Computed values

Q: What does LDA give for the (101) surface of Sr2SbBr (I41/amd) (5.8 Å film)?
A: The EA is 1.43 eV.